We ran DD-r2SCANH with spin-orbit coupling on cubic YOF in F-43m and found that its energy by which the lowest direct gap exceeds the band gap with the DD-r2SCANH functional is 0.04 eV.
When tetragonal ZnP4 (zinc phosphide) in P4_12_12, #92 is calculated with DD-r2SCANH with spin-orbit coupling, the energy by which the lowest direct gap exceeds the band gap with the DD-r2SCANH functional is 0.04 eV.
When monoclinic Ba(SCN)2 in C2/c, #15 is calculated with DD-r2SCANH with spin-orbit coupling, the energy by which the lowest direct gap exceeds the band gap with the DD-r2SCANH functional is 0.06 eV.
We ran DD-r2SCANH with spin-orbit coupling on monoclinic Cs3BP2 in C2/c, #15 and found that its energy by which the lowest direct gap exceeds the band gap with the DD-r2SCANH functional is 0.06 eV.
When trigonal CaBe2P2 (calcium beryllium phosphide) in P-3m1, #164 is calculated with DD-r2SCANH, the energy by which the lowest direct gap exceeds the band gap with the DD-r2SCANH functional is 0.78 eV.
When hexagonal Tl3AsO4 in P6_3, #173 is calculated with DD-r2SCANH with spin-orbit coupling, the energy by which the lowest direct gap exceeds the band gap with the DD-r2SCANH functional is 0.27 eV.
We ran DD-r2SCANH with spin-orbit coupling on trigonal LuCuS2 (lutetium copper sulfide) in P3m1, #156 and found that its energy by which the lowest direct gap exceeds the band gap with the DD-r2SCANH functional is 0.76 eV.
When delafossite LuAgO2 in R-3m, #166 is calculated with DD-r2SCANH with spin-orbit coupling, the energy by which the lowest direct gap exceeds the band gap with the DD-r2SCANH functional is 0.87 eV.
We ran DD-r2SCANH with spin-orbit coupling on monoclinic BaLa2Te4 (barium lanthanum telluride) in P2/m, #10 and found that its energy by which the lowest direct gap exceeds the band gap with the DD-r2SCANH functional is 0.00 eV.
We ran DD-r2SCANH with spin-orbit coupling on cubic TlBa2VO6 (thallium barium vanadium oxide) in Fm-3m, #225 and found that its energy by which the lowest direct gap exceeds the band gap with the DD-r2SCANH functional is 0.17 eV.
When PbBiHg2F7 in P1 is calculated with DD-r2SCANH with spin-orbit coupling, the energy by which the lowest direct gap exceeds the band gap with the DD-r2SCANH functional is 0.09 eV.
When tetragonal LiLaF4 (lithium lanthanum fluoride) in I4_1/a, #88 is calculated with DD-r2SCANH with spin-orbit coupling, the energy by which the lowest direct gap exceeds the band gap with the DD-r2SCANH functional is 0.00 eV.
When monoclinic BeV2O6 (beryllium vanadium oxide) in C2, #5 is calculated with DD-r2SCANH, the energy by which the lowest direct gap exceeds the band gap with the DD-r2SCANH functional is 0.06 eV.
When tetragonal NaAlTe2 (sodium aluminum telluride) in I4/mcm, #140 is calculated with DD-r2SCANH with spin-orbit coupling, the energy by which the lowest direct gap exceeds the band gap with the DD-r2SCANH functional is 0.11 eV.
When monoclinic Rb2(NO2)Br in Cm, #8 is calculated with DD-r2SCANH with spin-orbit coupling, the energy by which the lowest direct gap exceeds the band gap with the DD-r2SCANH functional is 0.09 eV.
When LiPb2Br5 in I4/mcm is calculated with DD-r2SCANH with spin-orbit coupling, the energy by which the lowest direct gap exceeds the band gap with the DD-r2SCANH functional is 0.00 eV.